According to r2SCAN meta-GGA, the (10-10) surface of ThMn3Al2 in P6/mmm (remark: on the ThMn side of (10−10), next to Mn and Th) has an activation barrier E_a for N2(ads) dissociation calculated with the r2SCAN functional of 0.68 eV and a final-state energy for N2 dissociation onto adjacent sites (r2SCAN) of -4.96 eV. According to r2SCAN meta-GGA, Ba2CuZn (0001) in P6_3/mmc, No. 194 (remark: on (0001), next to Ba, Cu and Zn) has an activation barrier E_a for N2(ads) dissociation calculated with the r2SCAN functional of 0.99 eV, a N2 dissociation barrier starting from the gas-phase molecule at the r2SCAN level of 0.51 eV, a final-state energy for N2 dissociation onto adjacent sites (r2SCAN) of -0.59 eV and a r2SCAN transition-state energy for N2 dissociation of 0.505 eV. According to r2SCAN meta-GGA, the (01-12) surface of Nb7Rh in R-3m (remark: on (01−12), next to Nb) has an activation barrier E_a for N2(ads) dissociation calculated with the r2SCAN functional of 0.80 eV, a final-state energy for N2 dissociation onto adjacent sites (r2SCAN) of -4.77 eV and a r2SCAN transition-state energy for N2 dissociation of -2.368 eV. According to r2SCAN meta-GGA, the (101) surface of SrPtIn in Pnma (remark: on (101), next to Pt and Sr) has an activation barrier E_a for N2(ads) dissociation calculated with the r2SCAN functional of 3.02 eV, a N2 dissociation barrier starting from the gas-phase molecule at the r2SCAN level of 2.85 eV and a r2SCAN transition-state energy for N2 dissociation of 2.853 eV. According to r2SCAN meta-GGA, TmRuP (11-21) in P-62m, No. 189 (remark: on the TmP side of (11−21), next to Ru and Tm) has an activation barrier E_a for N2(ads) dissociation calculated with the r2SCAN functional of 1.43 eV, a N2 dissociation barrier starting from the gas-phase molecule at the r2SCAN level of 0.40 eV, a final-state energy for N2 dissociation onto adjacent sites (r2SCAN) of 0.03 eV and a r2SCAN transition-state energy for N2 dissociation of 0.40 eV.